Simulation summary

compound  system  method  remark  result
polar o-HfO2 (010) (bulk Pmn2_1, free-standing slab, 2 cation layers)  indexed with a = 3.4 Å, b = 5.1 Å, c = 3.8 Å, no adsorbates  r2SCAN+rVV10  not checked against measurements  γ_surf (mean of both faces) 1.2 J m⁻²; ΔE vs. bulk monoclinic (P21/c) 1038.9 meV per cation; E(parent bulk) − E(monoclinic P21/c bulk) 109.9 meV per cation; magnitude of the vacuum-level offset between the two faces 0.00 eV
m-ZrO2 (-111) slab in vacuum (P21/c, 8 cation layers)  in-plane cell optimized, areas taken as A_0 (as cut), no surface passivation  LDA on r2SCAN+rVV10 geometries  not checked against measurements  γ_surf (mean of both faces) 1.2 J m⁻²; ΔE vs. bulk monoclinic (P21/c) 210.1 meV per cation; magnitude of the vacuum-level offset between the two faces 0.00 eV